- Sc4Ga2O (I4/mmm): r²SCAN bulk modulus 94 GPa
- Mg2Zn3SeS4 (Cmc21): r²SCAN largest coupling of a longitudinal thickness vibration 1.2 %, largest longitudinal piezoelectric strain coefficient 4.5 pC/N, largest longitudinal piezoelectric stress coefficient 0.32 C/m², largest transverse coefficient e31,f of a clamped film 0.31 C/m², largest longitudinal piezoelectric voltage coefficient 60.5 mV m/N, largest harvesting figure e31,f²/ε 1.3 GPa
- ScV2O6 (Cm): r²SCAN+U shear modulus 33 GPa, Young's modulus 80 GPa
- NaGaS2 (I-42d): r²SCAN+rVV10 volume 22.3 Å³ per atom
- Mg3ZnSe4 (P-43m), temperature: 300, mass of: Se, mass: 32.0: Boltzmann equation in r²SCAN, with Se's mass set to 32 share of the lattice thermal conductivity that is tunnelling between modes at 300 K by the Boltzmann equation in r2SCAN, with one element's mass changed 1.51 %, share of the heat-carrying phonons' scattering that is by four-phonon collisions at 300 K by the Boltzmann equation in r2SCAN, with one element's mass changed 10.1 %, free path beyond which half of the heat is carried at 300 K by the Boltzmann equation in r2SCAN, with one element's mass changed 92.0 nm, lattice thermal conductivity along a at 300 K by the Boltzmann equation in r2SCAN, with one element's mass changed 13.21 W/(m K), lattice thermal conductivity along b at 300 K by the Boltzmann equation in r2SCAN, with one element's mass changed 13.21 W/(m K), lattice thermal conductivity along c at 300 K by the Boltzmann equation in r2SCAN, with one element's mass changed 13.21 W/(m K)
- SmAlO3 (Pnma): HSE (remark: 4f levels left out) theoretical least direct gap 6.37 eV, theoretical band gap with spin-orbit coupling 6.33 eV
- HoAu3Al7 (R-3c): r²SCAN ratio of the second-greatest to the greatest of the three principal plasma energies 1, share of sunlight that a flat surface absorbs 43 %, transmittance of daylight through a film 10 nm thick 14 %, plasmonic quality −ε1/ε2 at 633 nm 0.00, reflectance at 633 nm 58 %, contrast of the reflectance between polarisations at 633 nm 0 points
- URuSi (Pnma): r²SCAN depth of absorption at 30.4 nm by TDDFT 17.1 nm, depth of absorption at 58.4 nm by TDDFT 8.9 nm, reflectance at 30.4 nm by TDDFT 1.56 %, reflectance at 58.4 nm by TDDFT 10.3 %
- Rh3Sb (Pm-3m): r²SCAN spin polarisation of the current, negative for the minority spin 0.00 %, lowest plasma frequency of any direction 3.58 eV, highest plasma frequency of any direction 3.58 eV, resistivity times mean free path 17.4 10⁻¹⁶ Ω m², resistivity times mean free path, along the best axis 17.4 10⁻¹⁶ Ω m², resistivity times mean free path, along the worst axis 17.4 10⁻¹⁶ Ω m²
- InAsF6 (R-3): DD-RSH-CAM with spin-orbit coupling theoretical band gap 6.38 eV
- K2AgRhBr6 (P-3m1): r²SCAN+rVV10 energy of formation -1.07 eV per atom
- ZnIn2Te4 (I-4), temperature: 600, bands: hse06, carriers: holes, doping: 19: phonons at Γ and the response to a field (r²SCAN) static permittivity, as AMSET was given it 11.6, polar phonon's effective energy 20 meV
- HfTi2Sb (Cmcm): r²SCAN, from the Fermi surface mean plasma frequency 3.08 eV
- Ba2CaWO6 (barium calcium tungstate) (I4/m), temperature: 300, mass of: Ba, mass: 87.6: Boltzmann equation in r²SCAN, with Ba's mass set to 87.6 mean lattice thermal conductivity at 300 K by the Boltzmann equation in r2SCAN, with one element's mass changed 1.67 W/(m K), lattice thermal conductivity in its best direction at 300 K by the Boltzmann equation in r2SCAN, with one element's mass changed 1.70 W/(m K), lattice thermal conductivity in its worst direction at 300 K by the Boltzmann equation in r2SCAN, with one element's mass changed 1.65 W/(m K), ratio of the best direction's lattice thermal conductivity to the worst's at 300 K by the Boltzmann equation in r2SCAN, with one element's mass changed 1.03, mean lattice thermal conductivity with one isotope of each element at 300 K by the Boltzmann equation in r2SCAN, with one element's mass changed 1.68 W/(m K), mean width of the phonons, as a share of their frequency, at 300 K by the Boltzmann equation in r2SCAN, with one element's mass changed 5.04 %
- Sc3AsTe2 (R-3m): linear response in LDA largest Stoner factor 0.51
- HfZr3O8 (I-42m): Boltzmann equation in r²SCAN share of the lattice thermal conductivity that is tunnelling between modes at 300 K by the Boltzmann equation in r2SCAN 23.00 %, ratio of the best direction's lattice thermal conductivity to the worst's at 300 K by the Boltzmann equation in r2SCAN 1.25, lattice thermal conductivity in r2SCAN at 300 K in the worst direction 3.03 W/(m K), mean width of the phonons, as a share of their frequency, at 300 K by the Boltzmann equation in r2SCAN 6.10 %, mean lattice thermal conductivity at 300 K by the Boltzmann equation in r2SCAN 3.54 W/(m K)